Simulation summary

* PtNi4 in R-3m: rVV10 (remark: doubtful: it includes the strain energy of another functional's geometry) formation energy 0.1 eV/atom
* κ-Fe3AlC in Pm-3m: DFT-PBEsol (remark: doubtful) compression modulus 237 GPa